## CaCd3S4 (calcium cadmium sulfide) in Pm-3m, no. 221, (211) surface
r²SCAN results
surface energy: 0.65 J m⁻²

## LaAlBr6 (lanthanum aluminum bromide) in Pnna, no. 52, (010) surface
r²SCAN results
surface energy: 0.13 J m⁻²

## LiSn2O3(OH)3 (001) surface in Pmn21, no. 31
r²SCAN+rVV10 results
surface energy: 1.26 J m⁻²

## TaV2C2 (tantalum vanadium carbide) in R-3m, no. 166, (01-15) surface
r²SCAN results
surface energy: 2.05 J m⁻²

## Ca12Hf5GeO24 (010) surface in P-1, no. 2
r²SCAN results
surface energy: 1.13 J m⁻²

## CuCrO4 (copper(II) chromate) in P21, no. 4, (010) surface
r²SCAN+U+rVV10 results
surface energy: 0.28 J m⁻²

## Zr3CCl8 (311) surface in Fmmm, no. 69
r²SCAN results
remark: may be polar
surface energy: 0.00 J m⁻²

## Ca6Nb10C15 (calcium niobium carbide) in Im-3m, no. 229, (100) surface
r²SCAN results
surface energy: 0.93 J m⁻²